{"formula": "trigonal Ge2Li2Mg5Te8", "sg": "P-3m1", "xc": "r²SCAN+rVV10", "volume [Å³/atom]": 26}
{"formula": "half-Heusler TiCoAs", "sg": "F-43m", "xc": "r2SCAN meta-GGA", "volume [Å³/atom]": 14}